Calculated properties

crystal	space group	system	theory	remark	result
Ti4Ir7Ge6	Im-3m	neutral Ge-on-Ti antisite, 34-atom cell, from the pure elements	r2SCAN+D3(BJ)	-	ΔE<sub>f</sub> 3.28 eV
(001)-oriented NpS<sub>2</sub> surface	P4/nmm	22.4 Å thick film	HISS	-	net magnetic moment μ 1.29 Bohr magnetons per atom
YPt<sub>2</sub>Ge<sub>2</sub>	P4/nmm	-	SevenNet-l3i5 (machine-learned potential)	doubtful: it relaxed to a cell whose proportions differ from the given one's by over 8%	isotropic shear modulus μ (Hill approximation) 19.70 GPa; Young's modulus E in the Hill approximation 56.18 GPa; C<sub>11</sub> 136.4 GPa; C<sub>12</sub> 114.2 GPa; C<sub>13</sub> 120.0 GPa; C<sub>33</sub> 173.8 GPa
LaOH	R-3m	N dopant on an O site (N<sub>O</sub>), substituted fraction x = 1/8	HSE06	-	unit-cell edge length a 4.048 Å; unit-cell edge length c 19.96 Å; average distance from the dopant site to its 4 nearest neighbors 2.444 Å; relative change in mean atomic volume 0.846 %